Relaxed structures from a DFT study of these cases:
- an O vacancy with 2 N in place of 2 O beside it near the interface of Al2O3 on As-terminated In0.5Ga0.5As(001)
- an O vacancy near the interface of Al2O3 on As-terminated In0.5Ga0.5As(001)

They can include metastable forms and reference structures, such as a clean host or a free molecule. Learned potentials proposed many of the starting structures, and made any amorphous part.

A periodic cell (Al58As56Ga24H4In24N2O78), relaxed in HSE06:
246
Lattice="11.849 0 0 0 11.7451 0 -0.5169 -0.4714 31.2563" pbc="T T T"
As 7.99 2.067 0.052
As 0.873 0.658 0.241
As 4.22 4.748 0.233
As 8.118 7.8 0.23
H 5.315 5.792 0.393
As 10.661 4.899 0.482
As 0.678 6.553 0.581
As 9.621 9.733 0.589
As 3.446 9.352 0.731
In 11.815 2.758 1.543
In 5.81 2.916 1.605
In 5.803 8.772 1.58
Ga 2.654 11.501 1.642
Ga 8.554 0.038 1.691
Ga 2.658 5.758 1.921
Ga 9.001 5.989 1.896
In 11.697 8.677 1.908
As 4.15 1.344 2.995
As 10.092 1.412 3.099
As 7.399 4.419 3.101
As 4.223 7.217 3.209
As 7.291 10.217 3.197
As 1.44 4.125 3.279
As 1.403 10.169 3.347
As 10.143 7.348 3.53
In 5.679 -0.055 4.636
Ga 8.712 2.855 4.588
Ga 2.876 2.751 4.676
In 5.739 5.72 4.701
Ga 2.827 8.662 4.705
In 11.589 11.657 4.69
In 11.739 5.671 4.752
Ga 8.661 8.793 4.799
As 1.44 1.327 6.137
As 7.338 1.386 6.094
As 4.193 4.223 6.182
As 10.059 4.258 6.161
As 1.463 7.197 6.18
As 7.301 7.241 6.177
As 4.161 10.182 6.159
As 10.059 10.215 6.234
Ga 8.687 -0.056 7.635
In 11.703 2.812 7.62
Ga 2.816 5.722 7.625
Ga 8.705 5.772 7.621
In 11.69 8.682 7.635
Ga 2.785 11.62 7.642
In 5.788 2.796 7.67
In 5.742 8.722 7.667
As 4.168 1.336 9.129
As 10.093 1.363 9.096
As 1.434 4.29 9.104
As 7.355 4.309 9.123
As 4.159 7.198 9.094
As 10.075 7.225 9.109
As 1.43 10.154 9.118
As 7.353 10.204 9.116
In -0.162 -0.102 10.578
In 5.775 -0.104 10.629
Ga 2.807 2.835 10.582
Ga 8.739 2.83 10.563
In 11.662 5.737 10.577
In 5.737 5.76 10.604
Ga 2.797 8.651 10.566
Ga 8.721 8.726 10.585
As 1.423 1.39 12.044
As 1.396 7.21 12.041
As 7.321 7.259 12.044
As 4.207 10.083 12.022
As 7.38 1.406 12.072
As 10.109 4.235 12.063
As 4.173 4.276 12.105
As 10.118 10.181 12.068
Ga 2.842 -0.138 13.379
Ga 8.685 5.728 13.421
Ga 8.778 -0.048 13.524
Ga 2.732 5.737 13.522
In -0.149 2.812 13.619
In 5.805 2.841 13.619
In -0.137 8.704 13.556
In 5.779 8.698 13.633
As 4.185 1.231 14.898
As 9.995 7.191 14.877
As 1.48 10.274 14.922
As 4.033 7.243 15.018
As 7.434 10.256 14.997
As 10.127 1.342 15.135
As 1.438 4.286 15.107
As 7.351 4.442 15.061
Ga 2.809 2.605 16.443
In -0.255 5.829 16.401
Ga 8.798 8.736 16.413
In 5.775 -0.11 16.517
Ga 8.677 2.886 16.472
In 5.53 5.755 16.543
Ga 2.871 8.922 16.483
In -0.123 -0.203 16.622
As 0.732 7.995 17.598
As 4.632 3.607 17.671
As 1.993 0.722 17.849
As 6.675 7.822 17.767
H 8.43 0.412 17.881
As 7.338 1.476 17.974
As 10.117 4.444 18.043
As 10.645 9.51 17.965
As 4.855 9.65 18.088
H 1.01 7.644 19.045
Al 3.392 4.055 19.591
O 9.711 -0.064 19.809
Al -0.038 4.01 19.756
O 1.686 4.721 19.934
Al 1.575 1.272 20.14
Al 9.319 5.488 20.194
Al 7.262 7.793 20.162
O 7.154 9.545 20.179
O 0.025 2.287 20.314
O 9.085 7.319 20.412
Al 8.454 10.692 20.406
Al 10.329 1.361 20.482
O 2.972 2.482 20.484
O 9.074 2.561 20.589
O 4.573 5.066 20.633
Al 5.669 10.69 20.614
Al 7.468 1.777 20.694
O 7.113 0.065 20.839
O 5.935 2.699 20.771
O 10.818 4.861 21.006
Al 6.143 4.397 21.228
O 4.466 0.202 21.345
Al 4.439 1.905 21.277
N 7.962 4.864 21.295
Al 2.028 5.743 21.332
O 1.127 0.099 21.38
O 2.826 7.28 21.464
N 6.327 7.236 21.664
Al 9.947 8.218 21.756
O -0.149 8.755 21.779
O 9.282 9.896 21.819
Al 4.447 6.278 22.127
O 5.048 9.848 22.06
O 10.502 0.904 22.227
O 0.615 6.212 22.202
Al 0.656 10.399 22.22
Al 8.819 3.478 22.305
Al 1.348 7.874 22.477
O 7.801 2.06 22.571
O 3.074 5.119 22.634
O 1.024 3.399 22.681
Al -0.297 4.787 22.736
Al 7.513 6.117 22.663
Al 5.714 8.491 22.833
Al -0.188 2.078 22.897
O 4.154 2.551 22.87
O 5.951 4.97 22.937
Al 9.801 11.179 22.92
O 9.117 7.143 23.004
O 1.985 9.551 22.963
O 10.434 3.362 23.068
Al 2.74 3.526 23.118
Al 4.383 11.166 23.112
O 4.537 7.379 23.608
O 11.347 10.717 23.625
O 8.424 -0.279 23.934
O 5.762 0.352 23.94
Al 7.33 1.224 24.026
O 8.399 4.549 24.049
O 3.336 0.541 24.163
O 1.224 7.642 24.259
O 6.409 9.271 24.251
O 0.461 1.416 24.427
Al 4.664 1.782 24.459
O 11.376 5.292 24.485
O 6.246 2.729 24.562
O 7.06 6.613 24.569
Al 6.583 4.497 24.674
Al 8.711 7.384 24.74
O 3.874 9.937 24.668
Al 2.221 9.054 24.767
O 2.782 3.318 24.877
Al 7.85 10.083 24.866
O 9.142 9 25.037
Al 0.039 -0.193 25.059
Al 5.349 6.885 25.068
Al 9.786 4.799 25.236
Al 0.706 6.352 25.336
O 4.915 5.224 25.402
Al 1.5 2.281 25.591
O 1.424 10.595 25.592
Al 3.113 -0.333 25.704
O 7.991 1.476 25.747
Al 5.349 9.735 25.786
Al 3.395 4.581 25.992
O 9.514 6.448 26.001
O 2.242 5.85 26.063
O 10.655 0.299 26.267
O 4.777 1.974 26.308
Al 6.539 2.388 26.437
O 9.784 3.513 26.45
O 5.227 8.027 26.386
O 7.032 10.217 26.412
O 2.388 1.083 26.533
Al 9.535 1.728 26.539
O 6.911 4.155 26.504
O 2.26 8.503 26.501
O 0.66 3.311 26.606
O 4.443 10.926 26.829
O 0.153 6.899 26.916
O 11.1 9.276 27.243
Al 10.353 7.606 27.311
Al 1.067 9.449 27.49
O 3.3 3.786 27.602
Al 2.001 6.911 27.62
Al 3.473 1.954 27.677
Al 10.714 10.94 27.732
Al 7.77 9.913 27.993
O 6.898 1.958 28.143
Al 6.758 4.827 28.113
Al 5.119 7.577 28.112
O 8.558 8.312 28.058
Al 1.049 3.587 28.246
O 9.405 1.879 28.319
Al 9.661 3.665 28.315
O 3.775 6.445 28.294
O 0.546 11.098 28.263
O 9.076 11.093 28.34
O 6.555 6.565 28.403
Al 4.787 11.061 28.6
O 8.409 4.867 28.725
O 1.892 2.074 28.845
O 1.503 5.348 28.758
O 1.691 8.372 28.818
Al 7.972 0.727 28.946
O 4.52 1.202 28.918
O 11.264 4.031 28.898
O 10.274 6.712 28.889
O 4.667 9.088 28.894
O 6.63 11.013 28.865
O 5.461 4.031 29.046
Al 3.716 4.82 29.044
Al 8.394 6.783 29.083
O 2.988 10.966 29.194
Al 1.573 0.371 29.397
Al 5.79 2.285 29.5
Al -0.203 5.7 29.472
Al 3.021 9.229 29.672
H 9.524 9.491 30.414

A periodic cell (Al58As56Ga24H4In24N2O78), relaxed in HSE06:
246
Lattice="11.849 0 0 0 11.7451 0 -0.5169 -0.4714 31.2563" pbc="T T T"
As 7.956 2.05 0.12
As 0.853 0.644 0.233
As 4.177 4.734 0.242
As 8.112 7.804 0.242
H 5.273 5.769 0.443
As 10.605 4.822 0.461
As 0.621 6.491 0.58
As 9.606 9.733 0.613
As 3.41 9.321 0.714
In 11.783 2.717 1.551
In 5.758 2.892 1.609
In 5.771 8.746 1.56
Ga 2.619 11.466 1.634
Ga 8.515 0.017 1.711
Ga 2.616 5.716 1.918
Ga 8.965 5.954 1.872
In 11.671 8.632 1.896
As 4.109 1.31 2.989
As 10.063 1.379 3.106
As 7.359 4.394 3.091
As 4.184 7.189 3.191
As 7.252 10.18 3.193
As 1.401 4.088 3.28
As 1.369 10.131 3.334
As 10.11 7.304 3.513
Ga 8.675 2.829 4.567
In 5.641 11.657 4.618
Ga 2.839 2.71 4.665
In 11.702 5.636 4.739
In 5.7 5.692 4.68
Ga 2.796 8.628 4.683
In 11.556 11.615 4.677
Ga 8.625 8.749 4.777
As 1.407 1.283 6.123
As 7.306 1.349 6.063
As 10.024 4.221 6.143
As 4.128 10.144 6.138
As 4.162 4.185 6.16
As 1.435 7.16 6.154
As 7.265 7.203 6.159
As 10.023 10.17 6.211
Ga 8.65 -0.094 7.597
In 5.76 2.754 7.634
In 11.669 2.773 7.59
Ga 2.784 5.683 7.591
Ga 8.671 5.731 7.591
In 11.659 8.639 7.601
In 5.706 8.684 7.638
Ga 2.753 11.575 7.616
As 4.145 1.29 9.09
As 10.053 1.322 9.057
As 1.406 4.25 9.067
As 7.327 4.262 9.088
As 4.124 7.156 9.063
As 10.049 7.177 9.07
As 1.401 10.103 9.086
As 7.32 10.165 9.078
In 11.646 -0.149 10.518
Ga 2.786 2.79 10.526
Ga 8.714 2.791 10.526
In 11.637 5.695 10.538
Ga 2.761 8.6 10.536
Ga 8.692 8.68 10.524
In 5.743 -0.151 10.592
In 5.7 5.705 10.552
As 1.388 1.347 11.963
As 7.352 1.363 12.029
As 10.095 4.189 12.026
As 1.369 7.154 12.018
As 7.297 7.205 11.97
As 4.172 10.037 11.984
As 10.092 10.12 12.005
As 4.143 4.222 12.06
Ga 2.779 -0.18 13.304
Ga 8.761 -0.104 13.442
Ga 8.666 5.696 13.352
Ga 2.706 5.665 13.49
In -0.172 8.66 13.511
In -0.134 2.773 13.563
In 5.787 2.805 13.574
In 5.745 8.61 13.555
As 4.1 1.215 14.811
As 9.961 7.15 14.834
As 1.45 10.227 14.867
As 7.413 10.177 14.886
As 10.168 1.243 15.032
As 7.349 4.412 14.99
As 4.016 7.161 14.969
As 1.432 4.216 15.107
Ga 8.802 2.876 16.281
In -0.244 5.83 16.341
In 5.598 11.44 16.292
Ga 8.765 8.707 16.361
Ga 2.828 8.846 16.401
Ga 2.815 2.523 16.487
In 5.52 5.686 16.512
In -0.109 11.481 16.613
As 7.279 1.362 17.504
H 8.367 0.299 17.613
As 0.715 7.961 17.571
As 4.656 3.549 17.687
As 6.607 7.838 17.661
As 2.029 0.583 17.901
As 10.172 4.302 17.906
As 10.615 9.459 17.934
As 4.743 9.609 17.999
H 1.034 7.631 19.01
Al 3.354 4.142 19.547
O 9.628 -0.052 19.645
Al 0.104 3.983 19.65
O 1.679 4.765 19.827
Al 7.313 1.772 19.865
Al 7.114 7.93 20.024
O 7.034 9.675 20.123
Al 1.595 1.308 20.168
O 0.005 2.225 20.163
O 8.921 2.524 20.171
Al 9.332 4.3 20.192
Al 10.26 1.361 20.347
O 2.989 2.506 20.414
Al 8.382 10.775 20.366
O 4.072 5.343 20.619
O 8.808 7.529 20.622
Al 5.634 10.789 20.635
O 7.068 0.228 20.677
O 6.008 2.701 20.71
O 10.918 4.589 20.946
Al 4.451 1.957 21.217
Al 2.305 5.909 21.22
O 4.424 0.248 21.333
O 2.516 7.613 21.258
N 8.231 4.69 21.589
N 6.331 7.204 21.571
O 1.033 0.415 21.681
Al 9.881 8.397 21.791
O -0.248 8.908 21.819
O 9.171 10.054 21.825
Al 7.998 6.465 21.93
Al 6.723 3.647 22.019
O 10.378 0.967 22.09
O 0.704 6.135 22.126
O 5.103 9.915 22.085
Al 4.794 5.982 22.223
Al 0.59 10.518 22.33
Al 1.227 7.901 22.395
O 1.2 3.315 22.604
Al 0.04 1.884 22.713
Al -0.096 4.688 22.694
O 7.814 2.376 22.8
O 4.267 2.634 22.812
O 3.131 5.297 22.794
Al 5.704 8.466 22.782
Al 9.717 11.318 22.926
Al 9.021 3.647 22.972
O 5.961 4.827 23.033
O 9.194 7.224 23.048
O 1.919 9.678 22.995
O 10.677 3.25 23.116
Al 2.858 3.649 23.1
Al 4.404 11.227 23.15
O 4.648 7.304 23.571
O 11.246 10.865 23.671
O 5.77 0.467 23.94
O 8.372 -0.191 23.985
O 3.357 0.622 24.172
Al 7.323 1.32 24.161
O 1.174 7.711 24.209
O 6.391 9.254 24.235
O 0.514 1.425 24.413
O 8.607 4.498 24.444
Al 4.65 1.898 24.505
O -0.362 5.267 24.501
O 3.87 9.999 24.645
O 6.247 2.838 24.684
Al 2.188 9.113 24.721
Al 8.687 7.334 24.785
Al 7.824 10.085 24.848
O 2.923 3.31 24.861
Al 6.686 4.667 24.873
O 7.086 6.543 24.861
O 9.093 8.987 25.026
Al 0.016 -0.107 25.122
Al 5.379 6.933 25.114
Al 0.77 6.403 25.302
Al 1.55 2.327 25.537
Al 10.016 4.861 25.496
O 4.948 5.28 25.497
O 1.401 10.645 25.622
Al 3.11 -0.278 25.702
Al 5.329 9.767 25.788
O 8.016 1.566 25.853
Al 3.429 4.617 26.006
O 2.298 5.906 26.043
O 9.631 6.526 26.064
O 10.664 0.391 26.349
O 4.795 1.978 26.372
O 5.191 8.091 26.414
O 2.27 8.548 26.449
O 7.015 10.255 26.398
O 2.39 1.132 26.535
Al 6.534 2.453 26.539
O 0.756 3.399 26.559
Al 9.547 1.808 26.689
O 9.883 3.566 26.681
O 6.92 4.195 26.66
O 4.422 10.954 26.836
O 0.218 6.919 26.922
O 11.123 9.329 27.226
Al 10.418 7.657 27.326
Al 1.096 9.521 27.442
O 3.313 3.818 27.619
Al 2.053 6.984 27.576
Al 3.476 1.983 27.698
Al 10.719 10.977 27.771
Al 7.772 9.955 27.978
Al 5.138 7.632 28.136
O 8.582 8.369 28.087
O 6.892 1.994 28.236
Al 1.096 3.622 28.223
Al 6.757 4.887 28.242
O 3.792 6.509 28.31
O 0.557 11.137 28.276
O 9.074 11.132 28.358
O 9.396 1.914 28.478
Al 9.682 3.702 28.538
O 6.572 6.634 28.459
Al 4.786 11.097 28.609
O 1.891 2.102 28.849
O 8.421 4.939 28.84
O 1.591 5.379 28.768
O 1.711 8.43 28.773
O 11.346 4.086 28.937
O 10.33 6.768 28.905
O 4.675 9.141 28.919
O 6.63 11.044 28.868
Al 7.953 0.743 29.015
O 4.508 1.233 28.957
O 5.438 4.082 29.133
Al 3.65 4.888 29.059
Al 8.428 6.848 29.105
O 2.989 11.004 29.215
Al 1.576 0.405 29.408
Al -0.115 5.769 29.444
Al 5.755 2.329 29.561
Al 3.02 9.266 29.668
H 9.496 9.501 30.436

A periodic cell (Al58As56Ga24H4In24N2O78, charge -1, net moment 1 μB), relaxed in HSE06:
246
Lattice="11.849 0 0 0 11.7451 0 -0.5169 -0.4714 31.2563" pbc="T T T"
As 0.94 0.739 0.237
As 7.958 2.098 0.225
As 4.152 4.717 0.194
As 8.122 7.737 0.278
As 10.648 4.819 0.394
H 5.252 5.748 0.399
As 0.653 6.488 0.483
As 3.467 9.333 0.632
As 9.601 9.687 0.649
In 5.798 8.719 1.549
In 11.81 2.754 1.568
Ga 2.665 11.46 1.603
Ga 8.529 0.007 1.73
In 5.727 2.935 1.661
Ga 2.625 5.714 1.882
Ga 9.01 5.919 1.862
In 11.696 8.594 1.877
As 4.131 1.294 3.008
As 10.096 1.374 3.107
As 7.388 4.394 3.11
As 4.198 7.18 3.171
As 7.262 10.167 3.201
As 1.427 4.112 3.292
As 1.401 10.114 3.295
As 10.152 7.268 3.512
Ga 8.698 2.811 4.578
In 5.672 11.649 4.642
Ga 2.86 2.707 4.669
In 5.722 5.703 4.686
Ga 2.819 8.62 4.671
In 11.598 11.598 4.662
In 11.732 5.63 4.779
Ga 8.662 8.734 4.764
As 1.435 1.268 6.12
As 7.337 1.337 6.085
As 4.149 10.126 6.139
As 4.191 4.178 6.161
As 10.045 4.203 6.157
As 1.47 7.161 6.17
As 7.299 7.2 6.16
As 10.061 10.154 6.202
In 11.693 2.746 7.598
Ga 2.812 5.67 7.605
Ga 8.692 5.721 7.605
In 11.684 8.629 7.622
In 5.735 8.672 7.646
Ga 2.778 11.556 7.624
Ga 8.689 11.627 7.608
In 5.78 2.744 7.653
As 4.17 1.262 9.1
As 10.092 1.294 9.071
As 1.426 4.229 9.069
As 7.349 4.254 9.102
As 4.161 7.138 9.07
As 10.07 7.166 9.087
As 1.428 10.091 9.104
As 7.352 10.145 9.087
Ga 2.799 2.758 10.532
Ga 8.743 2.772 10.528
Ga 2.795 8.577 10.548
In 5.726 5.697 10.587
In 11.647 5.662 10.553
Ga 8.714 8.668 10.562
In -0.171 11.572 10.561
In 5.778 11.57 10.613
As 1.409 1.338 12.001
As 7.395 1.348 12.03
As 4.165 4.177 12.05
As 10.101 4.16 12.049
As 1.397 7.117 12.004
As 7.325 7.187 12.014
As 4.215 10.001 11.998
As 10.103 10.118 12.045
Ga 2.832 -0.2 13.313
Ga 8.675 5.659 13.411
Ga 8.787 -0.08 13.511
Ga 2.717 5.607 13.476
In -0.158 8.606 13.5
In -0.156 2.735 13.614
In 5.824 2.779 13.57
In 5.784 8.599 13.62
As 4.194 1.176 14.815
As 1.457 10.196 14.803
As 4.055 7.045 14.928
As 10.015 7.082 14.853
As 7.44 10.212 14.933
As 1.423 4.189 15.119
As 7.341 4.356 15.06
As 10.142 1.292 15.167
Ga 2.892 8.802 16.248
Ga 8.821 8.688 16.326
Ga 2.805 2.46 16.408
In 5.674 11.492 16.444
Ga 8.721 2.894 16.521
In 11.574 5.728 16.46
In 5.531 5.628 16.589
In -0.054 11.458 16.606
As 0.785 7.927 17.46
As 6.642 7.831 17.558
H 8.441 0.331 17.833
As 2.157 0.508 17.776
As 4.549 3.474 17.777
As 4.693 9.491 17.843
As 7.324 1.359 17.856
As 10.688 9.41 17.898
As 10.016 4.51 18.198
H 1.115 7.63 18.907
Al 2.993 3.978 19.456
O 9.692 -0.231 19.734
O 1.399 4.694 19.755
O 0.021 1.977 19.918
Al -0.161 3.761 19.879
Al 8.681 5.808 19.931
Al 6.938 8.059 19.97
O 6.969 9.822 20.045
Al 1.577 1.059 20.058
O 4.567 0.391 20.287
Al 7.483 1.836 20.327
O 8.746 7.609 20.329
Al 10.446 1.075 20.512
O 9.185 2.344 20.52
Al 8.375 10.78 20.513
O 2.741 2.498 20.61
O 3.798 5.16 20.579
O 6.052 2.848 20.706
Al 5.684 10.918 20.706
Al 4.483 1.992 20.76
Al 5.451 5.775 20.931
O 7.178 0.244 21.056
Al 2.139 5.876 21.061
N 5.632 7.531 21.099
O 1.121 -0.105 21.256
O 2.651 7.553 21.432
N 8.69 5.038 21.517
O 11.212 3.823 21.621
O 0.397 6.425 21.588
Al 9.809 8.297 21.659
O -0.331 8.922 21.829
O 9.104 9.928 21.88
Al 9.299 3.421 21.976
Al 4.245 8.309 21.98
O 4.758 10.097 22.034
O 10.527 0.752 22.286
Al 1.082 7.898 22.375
Al 0.605 10.44 22.361
O 4.388 2.656 22.51
Al 6.162 3.358 22.46
O 1.974 4.792 22.517
O 6.145 5.124 22.478
O 7.754 2.524 22.574
Al 0.17 5.034 22.62
Al 2.709 3.241 22.78
Al 7.897 5.956 22.857
O 9.238 7.269 22.994
O 1.877 9.449 23.047
Al 9.709 10.87 23.244
Al 11.392 1.925 23.303
O 1.25 2.433 23.324
Al 4.775 11.001 23.602
O 10.046 3.029 23.656
O 4.08 7.777 23.726
O 5.878 0.762 23.776
O 11.38 10.739 23.834
O 8.455 0.056 24.028
Al 7.459 1.515 23.998
O 3.523 0.545 24.132
O 1.221 7.322 24.076
O 6.132 3.16 24.321
O 11.431 5.197 24.315
O 7.06 7.063 24.282
Al 4.63 1.964 24.435
O 8.297 4.912 24.376
O 6.107 10.032 24.398
Al 2.564 8.604 24.534
O 3.219 3.328 24.623
Al 8.765 7.751 24.631
O 9.016 9.479 24.55
Al 5.362 7.219 24.779
Al 9.919 4.331 24.859
O 3.74 10.005 24.865
O -0.074 1.449 24.996
Al 6.655 4.705 25.049
Al 7.683 10.49 24.975
Al 1.504 2.409 25.207
O 5.07 5.511 25.26
Al 0.798 6.124 25.312
Al -0.148 -0.24 25.382
Al 3.001 -0.264 25.675
O 7.898 1.704 25.795
Al 3.577 4.645 25.806
O 2.45 5.928 25.947
O 1.33 10.79 25.948
O 9.554 7.032 25.97
Al 5.291 9.872 26.005
O 0.982 3.701 26.245
O 2.441 1.333 26.287
O 4.928 2.005 26.263
O 5.296 8.116 26.324
O 2.196 8.471 26.297
O 9.852 3.498 26.422
O 10.321 0.077 26.488
Al 9.53 1.708 26.566
O 7.082 10.284 26.614
Al 6.551 2.397 26.715
O 6.798 4.158 26.713
O 0.288 6.73 26.917
O 4.39 11.14 26.89
Al 10.583 7.581 27.241
O 11.135 9.278 27.283
Al 1.121 9.586 27.331
Al 3.495 2.065 27.526
O 3.496 3.883 27.451
Al 2.141 7.026 27.452
Al 1.102 3.675 27.976
Al 5.197 7.645 28.049
Al 10.621 10.859 27.987
O 9.371 1.971 28.341
Al 9.682 3.746 28.26
Al 6.748 4.88 28.316
O 3.818 6.559 28.252
Al 7.673 10.057 28.27
O 6.892 2.074 28.389
O 6.578 6.612 28.433
O 8.372 8.505 28.421
O 0.459 11.151 28.392
O 1.846 2.152 28.627
O 1.781 8.484 28.645
Al 4.746 11.26 28.644
O 11.341 4.131 28.665
O 8.454 4.943 28.739
O 1.678 5.301 28.713
O 9.04 11.152 28.714
O 10.329 6.787 28.833
O 4.707 9.185 28.789
O 4.447 1.374 28.897
Al 3.602 4.919 28.963
O 6.537 11.223 29.016
Al 8.425 6.884 29.09
Al 7.996 0.856 29.165
O 5.422 4.135 29.202
O 2.984 11.069 29.212
Al -0.091 5.757 29.315
Al 1.552 0.481 29.352
Al 3.064 9.302 29.579
Al 5.672 2.393 29.665
H 9.494 9.421 30.474

A periodic cell (Al58As56Ga24H4In24N2O78, charge -2), relaxed in HSE06:
246
Lattice="11.849 0 0 0 11.7451 0 -0.5169 -0.4714 31.2563" pbc="T T T"
As 7.968 2.141 0.177
As 4.175 4.754 0.213
As 0.894 0.744 0.263
As 0.646 6.528 0.343
As 8.12 7.78 0.291
As 10.645 4.859 0.354
H 5.261 5.802 0.396
As 9.614 9.728 0.631
As 3.451 9.373 0.699
In 11.802 2.807 1.544
In 5.809 8.758 1.548
In 5.763 2.976 1.621
Ga 2.657 11.517 1.618
Ga 8.538 0.056 1.688
Ga 2.594 5.782 1.818
In 11.743 8.61 1.8
Ga 9.038 5.957 1.852
As 4.155 1.35 2.992
As 10.097 1.421 3.09
As 7.409 4.434 3.099
As 4.196 7.214 3.151
As 7.281 10.22 3.186
As 1.435 4.169 3.259
As 1.393 10.144 3.287
As 10.19 7.327 3.479
In 5.692 -0.045 4.622
Ga 2.881 2.77 4.632
Ga 8.717 2.859 4.565
Ga 2.835 8.666 4.649
In 11.604 11.647 4.637
In 5.739 5.749 4.657
Ga 8.692 8.785 4.731
In 11.753 5.684 4.754
As 1.462 1.317 6.087
As 7.361 1.383 6.076
As 4.216 4.225 6.142
As 10.075 4.252 6.143
As 7.33 7.247 6.13
As 4.174 10.173 6.122
As 1.498 7.204 6.159
As 10.084 10.201 6.187
Ga 8.721 -0.069 7.591
In -0.116 2.795 7.573
In 5.81 2.799 7.633
Ga 2.849 5.717 7.587
Ga 8.724 5.776 7.582
In 5.774 8.723 7.62
In 11.718 8.684 7.598
Ga 2.809 11.613 7.599
As 4.207 7.183 9.049
As 4.205 1.318 9.085
As 10.134 1.341 9.051
As 1.472 4.271 9.053
As 7.386 4.307 9.082
As 10.11 7.218 9.069
As 1.467 10.143 9.083
As 7.395 10.189 9.072
In -0.126 -0.121 10.546
Ga 2.849 2.817 10.531
Ga 8.792 2.83 10.501
In -0.151 5.715 10.525
Ga 2.841 8.627 10.518
In 5.827 -0.115 10.583
In 5.772 5.748 10.577
Ga 8.764 8.719 10.551
As 1.456 1.389 11.989
As 7.445 1.41 12.002
As 10.157 4.214 12.02
As 1.456 7.158 11.979
As 7.386 7.229 12.002
As 4.271 10.051 11.955
As 10.164 10.162 12.042
As 4.218 4.238 12.061
Ga 2.892 -0.158 13.277
Ga 8.747 5.705 13.402
Ga 8.843 -0.01 13.48
Ga 2.767 5.674 13.493
In -0.089 8.634 13.491
In -0.092 2.812 13.598
In 5.896 2.836 13.571
In 5.835 8.654 13.58
As 4.244 1.224 14.776
As 1.551 10.216 14.769
As 4.115 7.14 14.93
As 10.098 7.105 14.862
As 7.496 10.267 14.878
As 10.204 1.363 15.136
As 1.477 4.245 15.131
As 7.424 4.417 15.058
Ga 8.907 8.77 16.26
Ga 2.957 8.867 16.31
In 5.717 -0.218 16.382
Ga 2.889 2.504 16.411
In 0.03 -0.231 16.512
Ga 8.817 2.967 16.534
In -0.213 5.763 16.527
In 5.587 5.698 16.562
As 6.766 7.902 17.511
As 0.838 7.998 17.482
As 2.239 0.486 17.709
As 4.63 3.557 17.724
H 8.473 0.35 17.765
As 7.361 1.389 17.758
As 10.749 9.515 17.834
As 4.85 9.547 17.895
As 10.148 4.492 18.305
H 1.145 7.748 18.94
Al 3.162 3.985 19.525
O 9.635 -0.273 19.755
O 0.038 1.873 19.787
O 1.519 4.628 19.866
Al 7.424 7.833 19.852
Al 1.623 0.967 20.003
Al 0.024 3.65 19.964
Al 7.395 1.704 20.207
Al 8.972 5.787 20.152
O 9.251 7.646 20.266
O 7.029 9.491 20.303
Al 10.405 1.1 20.39
O 2.83 2.383 20.425
O 4.491 0.192 20.46
O 9.069 2.316 20.478
Al 8.359 10.656 20.537
O 3.926 5.182 20.599
N 7.183 6.2 20.637
Al 5.619 10.66 20.707
O 6.01 2.664 20.78
O 7.104 0.09 20.9
Al 4.438 1.805 20.913
O 1.089 -0.169 21.219
Al 2.165 5.752 21.25
Al 5.426 6.023 21.234
O 2.517 7.497 21.489
O -0.358 3.488 21.738
N 9.405 4.968 21.747
O 0.341 6.266 21.724
Al 9.842 8.348 21.805
O -0.304 8.853 21.906
O 9.177 10.005 21.963
Al 9.281 3.152 22.082
Al 4.132 8.088 22.13
O 4.748 9.869 22.089
O 10.484 0.974 22.213
Al 0.657 10.365 22.357
Al 6.118 3.225 22.537
Al 11.145 5.117 22.486
Al 1.024 7.776 22.493
O 7.745 2.421 22.649
O 4.357 2.579 22.59
Al 7.951 5.812 22.559
O 6.223 4.993 22.66
O 2.37 4.947 22.756
Al 2.81 3.371 23.025
O 8.989 7.299 22.99
Al 9.803 11.246 23.033
O 1.875 9.397 23.112
Al -0.31 2.16 23.185
O 1.43 2.39 23.362
Al 4.748 10.885 23.623
O 10.067 3.044 23.729
O 11.351 10.814 23.73
O 5.87 0.677 23.777
O 3.928 7.705 23.9
O 8.464 -0.078 24.053
Al 7.443 1.4 24.072
O 3.531 0.463 24.187
O 8.281 4.913 24.24
O 1.077 7.367 24.231
O 11.295 5.23 24.304
O 6.127 3.082 24.413
O 6.082 9.939 24.423
Al 4.631 1.871 24.515
O 6.874 6.846 24.642
Al 2.469 8.589 24.635
O 3.261 3.232 24.784
Al 8.587 7.466 24.752
O -0.055 1.467 24.899
Al 9.821 4.4 24.934
Al 6.591 4.873 24.89
O 8.904 9.139 24.939
O 3.711 9.952 24.931
Al 5.179 7.16 24.982
Al 7.699 10.306 24.994
Al 1.518 2.351 25.231
Al -0.155 -0.208 25.304
O 4.911 5.44 25.322
Al 0.718 6.029 25.338
Al 2.963 -0.326 25.719
O 7.92 1.671 25.798
Al 3.477 4.605 25.889
O 1.264 10.738 25.929
O 2.369 5.911 26.019
O 9.556 6.678 25.98
Al 5.265 9.872 26.049
O 0.984 3.683 26.238
O 2.405 1.264 26.343
O 4.93 1.926 26.33
O 2.14 8.45 26.395
O 10.353 0.102 26.457
O 9.808 3.5 26.454
O 5.189 8.139 26.46
Al 9.536 1.715 26.571
Al 6.552 2.496 26.596
O 6.804 4.253 26.616
O 6.994 10.347 26.629
O 4.319 11.093 26.962
O 0.219 6.628 27.066
Al 10.47 7.53 27.202
O 11.071 9.216 27.264
Al 1.048 9.551 27.37
O 3.433 3.818 27.517
Al 2.122 6.997 27.512
Al 3.493 1.999 27.554
Al 10.574 10.824 27.92
Al 1.105 3.643 27.987
Al 6.725 4.889 28.248
Al 5.155 7.659 28.164
Al 7.624 10.065 28.248
O 6.89 2.107 28.297
Al 9.655 3.75 28.28
O 3.794 6.546 28.315
O 9.378 1.961 28.357
O 8.303 8.498 28.379
O 0.402 11.087 28.405
O 6.538 6.611 28.497
O 11.326 4.151 28.628
O 9.004 11.152 28.65
O 1.788 2.104 28.652
O 1.692 5.266 28.723
O 1.716 8.454 28.72
Al 4.71 11.233 28.704
O 8.408 4.93 28.754
O 10.229 6.808 28.829
O 4.663 9.188 28.922
O 4.43 1.35 28.954
Al 3.594 4.891 28.99
O 6.513 11.228 29.046
Al 7.973 0.873 29.093
Al -0.092 5.841 29.073
Al 8.366 6.886 29.095
O 5.411 4.13 29.161
O 2.925 11.062 29.261
Al 1.484 0.448 29.359
Al 5.697 2.395 29.591
Al 2.991 9.302 29.638
H 9.463 9.456 30.442
